When FePtNi (space group P3m1, No. 156) (ε_biax = -0.5% in the (0001) plane) is calculated with EAM (force field), the E(ε) − E(0) is 0.638 meV/atom and the ⟨σ∥⟩ (tension positive) is -1.691 GPa.

When monoclinic barium bismuthate (space group C2/m, No. 12) ([010] axis strained uniaxially by +0.5%) is calculated with PET-OMAD-S (machine-learned potential), the E(ε) − E(0) is 0.154 meV/atom and the σ (uniaxial, tension positive) is 0.615 GPa.

When TiMoAl6 (space group P4/mmm) (-3.6% biaxial strain in the (001) plane, other dimensions held) is calculated with PET-OMAD-S (machine-learned potential), the E(ε) − E(0) is 41.20 meV/atom and the ⟨σ∥⟩ (tension positive) is -13.39 GPa.

We ran MACE-MPA-0 (machine-learned potential) on Hf2SnSiO8 (space group I-4m2, No. 119) (ε_biax = +1% in the (001) plane) and found that its E(ε) − E(0) is 2.446 meV/atom and its ⟨σ∥⟩ (tension positive) is 3.132 GPa.